{"formula": "cubic CdS", "sg": "F-43m, no. 216", "case": "+3% axial strain along [110] at fixed cross-section", "xc": "GGA-PBEsol", "calculated band gap [eV]": 0.90, "lab value": "unstrained CdS (zincblende, F-43m): band gap = 2.4 eV (300 K, direct)"}